First-principles data

rhombohedral Sr5Al5Si3H2 (R3m) was studied in anisotropic Eliashberg theory in r2SCAN, where its r2SCAN superconducting critical temperature from the anisotropic Eliashberg equations equals 1.6 K.
CsCl-type CuBe was studied in anisotropic Eliashberg theory in r2SCAN, where its r2SCAN superconducting critical temperature from the anisotropic Eliashberg equations equals 0.0 K.